crystal	case	method	remark	result
wurtzite CdSe	Cu_i	DD-RSH-CAM	a lower state may be missing; this method missed its lab check	highest thermodynamically stable charge state 1 e; lowest charge state that is stable 0.00 e
In2O3 with an amorphous structure	In atom (neighbours O at 2.05, 2.10, 2.13, 2.15 and 2.27 Å; nearest metal In at 3.15 Å; 4.4 Å from the defect) at an O vacancy (charge +1; the missing O was bonded to 3 In; nearest metals In at 1.9 Å, In at 2.0 Å, In at 2.9 Å, In at 3.6 Å and In at 3.7 Å)	HSE06 on r²SCAN geometries	a learned potential made the glass; it may ionize in a larger cell; this form is never the stable one in HSE06	atomic s spin population ρs in the PAW sphere 0.005 electrons; α minus β p-electron population in the atom's PAW sphere 0.003 electrons; on-site d spin population (PAW sphere) 0.001 electrons
gas-phase electron-impact dissociative ionization RuH(PF3)2 + e⁻ → PF3⁺ + RuH(PF3) + 2e⁻	-	B2GP-PLYP-D3(BJ)//ωB97X-D3(BJ)	not checked against measurements	0 K thermochemical limit for the reaction 13.05 eV
methylated a-SiO2 slab modeling SiOCH, bearing 2.8 Si-CH3 groups and 1.4 OH groups per nm²	reaction O-H* + Hf(MeCp)2Me(OMe) → O-Hf(MeCp)2(OMe)* + CH4 (Hf(MeCp)2Me(OMe) = methoxo(methyl)bis(methylcyclopentadienyl)hafnium), A = 1.45 nm², P = 10 Pa	transition-state theory on HSE06-D3(BJ)//r²SCAN+rVV10	r2SCAN+rVV10 missed its lab check on sticking probabilities; one patch of a glass that a learned potential made; the slab may have a lower form; with estimated vibrations	log10 of the rate constant from the adsorbed state in s⁻¹ at 250 °C 5.5